First-principles data

According to PBE0, O2Ru [Pa-3] has a Ru spin magnetic moment ms of 1.09 μ_B.